Calculated properties

When the reaction CCHCHCCHC* → CCHCHC* + CHC* on Ni(111) is calculated with r2SCAN+rVV10//rev-vdW-DF2 (remark: not checked against measurements), the energy change of the surface reaction, each species adsorbed on its own is 0.06 eV.